Calculated properties

Within LAK with a full core hole on r²SCAN geometries, an O atom (neighbours Zn at 1.94 Å (which has 3 O), Zn at 1.97 Å (3 O), Zn at 2.01 Å (4 O), Zn at 2.06 Å (4 O); 3.24 Å from the defect) at an O vacancy (charge 0; the missing O was bonded to 2 In and 2 Zn; nearest metals In at 1.3 Å, Zn at 2.1 Å, In at 2.4 Å, Zn at 3.1 Å and Zn at 3.1 Å) in In-Ga-Zn oxide (amorphous, 2:1:3 metal atomic ratio) (spectrum broadened by 1 eV, photon energies calibrated using the experimental ZnO peak) (remark: not checked against measurements; a learned potential made the glass) is found to have an O K-edge σ_abs at peak 1 of 4 of 0.84 Mb, a σ_abs at O K-edge peak 2 of 4 of 1.02 Mb, a peak absorption cross section σ_peak at the oxygen K edge (3rd peak out of 4) of 0.83 Mb and a σ_abs at the 4th of 4 O K-edge maxima of 0.49 Mb.
Within r²SCAN with half a core hole, an O atom (neighbours Zn at 1.94 Å (which has 4 O), Zn at 1.95 Å (5 O), Zn at 1.96 Å (4 O), Zn at 2.04 Å (4 O)) in In-Zn-O in the amorphous phase (In:Zn at. ratio 1:3) (melt-quench model no. 7, without defects, 1 eV smearing, energy calibration from the experimental ZnO peak position) (remark: not checked against measurements; a learned potential made the glass) is found to have an O K-edge σ_abs at peak 1 of 4 of 0.82 Mb, a σ_abs at O K-edge peak 2 of 4 of 1.09 Mb, a peak absorption cross section σ_peak at the oxygen K edge (3rd peak out of 4) of 0.82 Mb and a σ_abs at the 4th of 4 O K-edge maxima of 0.47 Mb.
Within r²SCAN with a full core hole, an O atom (neighbours Ga at 1.92 Å (which has 5 O), In at 2.09 Å (5 O), In at 2.18 Å (6 O)) in amorphous In-Ga oxide (In:Ga = 2:1) (defect-free, quenched sample 4, 1 eV broadening, energy scale calibrated to ZnO's measured peak) (remark: not checked against measurements; a learned potential made the glass) is found to have an O K-edge σ_abs at peak 1 of 2 of 0.78 Mb and a σ_abs at O K-edge peak 2 of 2 of 1.01 Mb.
An O atom (neighbours Zn at 1.83 Å (which has 3 O), Zn at 1.86 Å (4 O), Zn at 1.91 Å (4 O); 2.89 Å from the defect) at an O vacancy (charge +2; the missing O was bonded to 1 In, 1 Ga and 1 Zn; nearest metals Zn at 2.2 Å, Ga at 3.0 Å, Zn at 3.4 Å, In at 3.4 Å and Zn at 3.4 Å) in reduced-density amorphous InGaZnO4 (ρ = 5.24 g cm⁻³) (spectrum broadened by 1 eV, photon energies calibrated using the experimental ZnO peak) was studied in r²SCAN with a full core hole (remark: not checked against measurements; a learned potential made the glass; the structure isn't a minimum in HSE06; includes a lasting rearrangement of the glass), where its O K-edge σ_abs at peak 1 of 2 equals 0.85 Mb and its σ_abs at O K-edge peak 2 of 2 equals 0.52 Mb.
An O atom (neighbours Zn at 1.93 Å (which has 5 O), Zn at 1.95 Å (4 O), Ga at 2.05 Å (5 O), In at 2.47 Å (4 O); 3.47 Å from the defect) at an O vacancy (charge 0; the missing O was bonded to 1 In, 1 Ga and 1 Zn; nearest metals Ga at 1.5 Å, In at 1.8 Å, Zn at 2.5 Å, Ga at 3.3 Å and Ga at 3.5 Å) in In-Ga-Zn oxide (amorphous, 1:4:1 metal atomic ratio) (spectrum broadened by 1 eV, photon energies calibrated using the experimental ZnO peak) was studied in LAK with a full core hole on r²SCAN geometries (remark: not checked against measurements; a learned potential made the glass), where its O K-edge σ_abs at peak 1 of 3 equals 1.02 Mb, its σ_abs at O K-edge peak 2 of 3 equals 0.78 Mb and its peak absorption cross section σ_peak at the oxygen K edge (3rd peak out of 3) equals 0.42 Mb.
Within LAK with a full core hole on r²SCAN geometries, an O atom (neighbours Ga at 1.86 Å (which has 4 O), Ga at 1.89 Å (4 O), In at 2.17 Å (7 O); 3.36 Å from the defect) at an O vacancy (charge +2; the missing O was bonded to 1 Ga and 2 Zn; nearest metals Zn at 2.3 Å, Zn at 2.4 Å, Zn at 2.9 Å, Ga at 3.0 Å and Ga at 3.1 Å) in In-Ga-Zn oxide (amorphous, 1:3:6 metal atomic ratio) (spectrum broadened by 1 eV, photon energies calibrated using the experimental ZnO peak) (remark: not checked against measurements; a learned potential made the glass; includes a lasting rearrangement of the glass) is found to have an O K-edge σ_abs at peak 1 of 3 of 1.44 Mb, a σ_abs at O K-edge peak 2 of 3 of 0.88 Mb and a peak absorption cross section σ_peak at the oxygen K edge (3rd peak out of 3) of 0.39 Mb.
An O atom (of a hydroxyl; neighbours In at 2.07 Å (which has 6 O), In at 2.17 Å (5 O); H at 0.979 Å; 0.98 Å from the defect) at interstitial H (charge +1; as a hydroxyl; nearest metals In at 2.5 Å, In at 2.5 Å, In at 2.7 Å, Zn at 3.0 Å and In at 3.3 Å) in In-Ga-Zn oxide (amorphous, 2:1:2 metal atomic ratio) (spectrum broadened by 1 eV, photon energies calibrated using the experimental ZnO peak) was studied in r²SCAN with a full core hole (remark: not checked against measurements; a learned potential made the glass), where its O K-edge σ_abs at peak 1 of 3 equals 0.84 Mb, its σ_abs at O K-edge peak 2 of 3 equals 1.05 Mb and its peak absorption cross section σ_peak at the oxygen K edge (3rd peak out of 3) equals 1.11 Mb.
Within r²SCAN with a full core hole, an O atom (neighbours Ga at 1.78 Å (which has 4 O), In at 1.97 Å (4 O); 2.92 Å from the defect) at an O vacancy (charge 0; the missing O was bonded to 2 In and 1 Ga; nearest metals In at 1.8 Å, Ga at 1.8 Å, In at 2.5 Å, Ga at 3.6 Å and Ga at 3.6 Å) in In-Ga-O in the amorphous phase (In:Ga at. ratio 1:2) (spectrum broadened by 1 eV, photon energies calibrated using the experimental ZnO peak) (remark: not checked against measurements; a learned potential made the glass) is found to have an O K-edge σ_abs at peak 1 of 4 of 0.47 Mb, a σ_abs at O K-edge peak 2 of 4 of 0.92 Mb, a peak absorption cross section σ_peak at the oxygen K edge (3rd peak out of 4) of 0.68 Mb and a σ_abs at the 4th of 4 O K-edge maxima of 0.48 Mb.
Within r²SCAN with half a core hole, an O atom (neighbours Ga at 1.84 Å (which has 4 O), Zn at 1.90 Å (4 O), Zn at 1.92 Å (5 O)) in Ga-Zn-O in the amorphous phase (Ga:Zn at. ratio 1:1) (melt-quench model no. 4, without defects, 1 eV smearing, energy calibration from the experimental ZnO peak position) (remark: not checked against measurements; a learned potential made the glass) is found to have an O K-edge σ_abs at peak 1 of 2 of 1.43 Mb and a σ_abs at O K-edge peak 2 of 2 of 0.45 Mb.
Within r²SCAN with a full core hole, an O atom (neighbours In at 2.03 Å (which has 4 O), Zn at 2.07 Å (5 O), In at 2.08 Å (5 O); 2.81 Å from the defect) at an O vacancy (charge 0; the missing O was bonded to 4 In; nearest metals In at 2.0 Å, In at 2.1 Å, In at 2.5 Å, In at 2.7 Å and Ga at 3.4 Å) in In-Ga-Zn oxide (amorphous, 4:1:1 metal atomic ratio) (spectrum broadened by 1 eV, photon energies calibrated using the experimental ZnO peak) (remark: not checked against measurements; a learned potential made the glass) is found to have an O K-edge σ_abs at peak 1 of 2 of 0.87 Mb and a σ_abs at O K-edge peak 2 of 2 of 0.44 Mb.
Within r²SCAN with a full core hole, an O atom (neighbours Ga at 1.89 Å (which has 4 O), Zn at 2.00 Å (4 O), Zn at 2.04 Å (3 O), Zn at 2.11 Å (5 O); 2.8 Å from the defect) at an O vacancy (charge +2; the missing O was bonded to 1 Ga and 3 Zn; nearest metals Zn at 2.1 Å, Zn at 2.3 Å, Zn at 2.5 Å, Ga at 3.1 Å and Zn at 3.3 Å) in amorphous Ga-Zn oxide (Ga:Zn = 1:2) (1 eV broadening, energy scale calibrated to ZnO's measured peak) (remark: not checked against measurements; a learned potential made the glass; includes a lasting rearrangement of the glass) is found to have an O K-edge σ_abs at peak 1 of 3 of 1.01 Mb, a σ_abs at O K-edge peak 2 of 3 of 0.91 Mb and a peak absorption cross section σ_peak at the oxygen K edge (3rd peak out of 3) of 0.54 Mb.
Within LAK with a full core hole on r²SCAN geometries, an O atom (neighbours In at 2.14 Å (which has 5 O), In at 2.17 Å (6 O), In at 2.26 Å (6 O), In at 2.40 Å (6 O)) in In-Ga-O in the amorphous phase (In:Ga at. ratio 3:1) (melt-quench model no. 4, without defects, 1 eV smearing, energy calibration from the experimental ZnO peak position) (remark: not checked against measurements; a learned potential made the glass) is found to have an O K-edge σ_abs at peak 1 of 2 of 1.01 Mb and a σ_abs at O K-edge peak 2 of 2 of 0.92 Mb.
An O atom (neighbours Zn at 2.00 Å (which has 5 O), In at 2.09 Å (6 O), In at 2.12 Å (6 O); 2.66 Å from the defect) at an O vacancy (charge +2; the missing O was bonded to 4 In; nearest metals In at 2.0 Å, In at 2.5 Å, In at 2.9 Å, In at 3.0 Å and Zn at 3.2 Å) in In-Zn-O in the amorphous phase (In:Zn at. ratio 5:1) (spectrum broadened by 1 eV, photon energies calibrated using the experimental ZnO peak) was studied in LAK with a full core hole on r²SCAN geometries (remark: not checked against measurements; a learned potential made the glass; includes a lasting rearrangement of the glass), where its O K-edge σ_abs at peak 1 of 2 equals 0.86 Mb and its σ_abs at O K-edge peak 2 of 2 equals 0.65 Mb.
Within r²SCAN with a full core hole, an O atom (neighbours Ga at 1.89 Å (which has 5 O), Zn at 2.10 Å (5 O), In at 2.16 Å (5 O), In at 2.37 Å (6 O)) in amorphous In-Ga-Zn oxide (In:Ga:Zn = 2:1:1) (defect-free, quenched sample 5, 1 eV broadening, energy scale calibrated to ZnO's measured peak) (remark: not checked against measurements; a learned potential made the glass) is found to have an O K-edge σ_abs at peak 1 of 3 of 0.89 Mb, a σ_abs at O K-edge peak 2 of 3 of 0.85 Mb and a peak absorption cross section σ_peak at the oxygen K edge (3rd peak out of 3) of 0.75 Mb.
An O atom (neighbours Ga at 1.83 Å (which has 4 O), Ga at 1.84 Å (4 O)) in Ga-Zn-O in the amorphous phase (Ga:Zn at. ratio 5:1) (melt-quench model no. 3, without defects, 1 eV smearing, energy calibration from the experimental ZnO peak position) was studied in r²SCAN with a full core hole (remark: not checked against measurements; a learned potential made the glass), where its O K-edge σ_abs at peak 1 of 3 equals 1.39 Mb, its σ_abs at O K-edge peak 2 of 3 equals 0.98 Mb and its peak absorption cross section σ_peak at the oxygen K edge (3rd peak out of 3) equals 0.42 Mb.
Within r²SCAN with a full core hole, an O atom (of a hydroxyl; neighbours Zn at 1.99 Å (which has 4 O), Zn at 2.00 Å (4 O), Zn at 2.15 Å (4 O); H at 0.987 Å; 0.99 Å from the defect) at interstitial H (charge +1; as a hydroxyl; nearest metals Zn at 2.3 Å, Zn at 2.5 Å, Zn at 2.5 Å, In at 2.6 Å and Zn at 2.7 Å) in In-Zn-O in the amorphous phase (In:Zn at. ratio 1:2) (spectrum broadened by 1 eV, photon energies calibrated using the experimental ZnO peak) (remark: not checked against measurements; a learned potential made the glass) is found to have an O K-edge σ_abs at peak 1 of 4 of 0.99 Mb, a σ_abs at O K-edge peak 2 of 4 of 1.16 Mb, a peak absorption cross section σ_peak at the oxygen K edge (3rd peak out of 4) of 0.51 Mb and a σ_abs at the 4th of 4 O K-edge maxima of 0.47 Mb.
An O atom (of a hydroxyl; neighbours Ga at 1.89 Å (which has 4 O), Ga at 2.03 Å (6 O); H at 0.974 Å; 0.97 Å from the defect) at interstitial H (charge +1; as a hydroxyl; nearest metals Ga at 2.3 Å, Ga at 2.5 Å, Ga at 2.5 Å, Ga at 2.7 Å and Ga at 3.2 Å) in amorphous In-Ga oxide (In:Ga = 1:5) (1 eV broadening, energy scale calibrated to ZnO's measured peak) was studied in r²SCAN with a full core hole (remark: not checked against measurements; a learned potential made the glass), where its O K-edge σ_abs at peak 1 of 3 equals 1.57 Mb, its σ_abs at O K-edge peak 2 of 3 equals 1.04 Mb and its peak absorption cross section σ_peak at the oxygen K edge (3rd peak out of 3) equals 0.58 Mb.
Within r²SCAN with a full core hole, an O atom (neighbours Ga at 1.81 Å (which has 4 O), In at 2.07 Å (4 O), In at 2.42 Å (6 O); 2.03 Å from the defect) at an O vacancy (charge +2; the missing O was bonded to 1 In and 2 Ga; nearest metals Ga at 2.0 Å, In at 2.4 Å, Ga at 3.0 Å, Ga at 3.1 Å and Ga at 3.2 Å) in In-Ga-Zn oxide (amorphous, 1:2:1 metal atomic ratio) (spectrum broadened by 1 eV, photon energies calibrated using the experimental ZnO peak) (remark: not checked against measurements; a learned potential made the glass) is found to have an O K-edge σ_abs at peak 1 of 4 of 1.11 Mb, a σ_abs at O K-edge peak 2 of 4 of 0.71 Mb, a peak absorption cross section σ_peak at the oxygen K edge (3rd peak out of 4) of 0.71 Mb and a σ_abs at the 4th of 4 O K-edge maxima of 0.46 Mb.
Within r²SCAN with half a core hole, the mean spectrum of 8 random O atoms in amorphous In-Zn oxide (In:Zn = 2:1) (defect-free, quenched sample 4, 1 eV broadening, energy scale calibrated to ZnO's measured peak) (remark: not checked against measurements; a learned potential made the glass) is found to have an O K-edge σ_abs at peak 1 of 2 of 1.08 Mb and a σ_abs at O K-edge peak 2 of 2 of 0.88 Mb.
An O atom (neighbours Zn at 1.95 Å (which has 4 O), Zn at 2.02 Å (4 O), Zn at 2.02 Å (4 O), Zn at 2.07 Å (4 O)) in Ga-Zn-O in the amorphous phase (Ga:Zn at. ratio 1:5) (melt-quench model no. 1, without defects, 1 eV smearing, energy calibration from the experimental ZnO peak position) was studied in r²SCAN with a full core hole (remark: not checked against measurements; a learned potential made the glass), where its O K-edge σ_abs at peak 1 of 3 equals 0.93 Mb, its σ_abs at O K-edge peak 2 of 3 equals 1.12 Mb and its peak absorption cross section σ_peak at the oxygen K edge (3rd peak out of 3) equals 0.41 Mb.
An O atom (neighbours Zn at 1.96 Å (which has 4 O), Zn at 1.98 Å (4 O), Zn at 2.06 Å (5 O), In at 2.23 Å (6 O)) in In-Zn-O in the amorphous phase (In:Zn at. ratio 1:5) (melt-quench model no. 3, without defects, 1 eV smearing, energy calibration from the experimental ZnO peak position) was studied in r²SCAN with half a core hole (remark: not checked against measurements; a learned potential made the glass), where its O K-edge σ_abs at peak 1 of 2 equals 0.95 Mb and its σ_abs at O K-edge peak 2 of 2 equals 1.29 Mb.
Within LAK with a full core hole on r²SCAN geometries, the mean spectrum of 8 random O atoms in amorphous In-Ga oxide (In:Ga = 1:1) (defect-free, quenched sample 5, 1 eV broadening, energy scale calibrated to ZnO's measured peak) (remark: not checked against measurements; a learned potential made the glass) is found to have an O K-edge σ_abs at peak 1 of 2 of 0.86 Mb and a σ_abs at O K-edge peak 2 of 2 of 0.72 Mb.
An O atom (of a hydroxyl; neighbours Zn at 1.95 Å (which has 5 O), In at 2.10 Å (6 O); H at 0.983 Å; 0.98 Å from the defect) at interstitial H (charge +1; as a hydroxyl; nearest metals Zn at 2.3 Å, In at 2.6 Å, Ga at 2.8 Å, Zn at 2.9 Å and Ga at 2.9 Å) in In-Ga-Zn oxide (amorphous, 1:3:2 metal atomic ratio) (spectrum broadened by 1 eV, photon energies calibrated using the experimental ZnO peak) was studied in LAK with a full core hole on r²SCAN geometries (remark: not checked against measurements; a learned potential made the glass; includes a lasting rearrangement of the glass), where its maximum cross section σ_max of the sole O K-edge absorption peak equals 1.38 Mb.
An O atom (neighbours Ga at 1.92 Å (which has 4 O), Ga at 1.99 Å (4 O), In at 2.10 Å (5 O), Zn at 2.32 Å (4 O); 3.8 Å from the defect) at an O vacancy (charge +2; the missing O was bonded to 2 Ga and 1 Zn; nearest metals Zn at 1.9 Å, Ga at 2.2 Å, Zn at 2.5 Å, Zn at 2.6 Å and Ga at 2.9 Å) in amorphous In-Ga-Zn oxide (In:Ga:Zn = 1:1:2) (1 eV broadening, energy scale calibrated to ZnO's measured peak) was studied in r²SCAN with a full core hole (remark: not checked against measurements; a learned potential made the glass; includes a lasting rearrangement of the glass), where its O K-edge σ_abs at peak 1 of 3 equals 1.07 Mb, its σ_abs at O K-edge peak 2 of 3 equals 0.89 Mb and its peak absorption cross section σ_peak at the oxygen K edge (3rd peak out of 3) equals 0.38 Mb.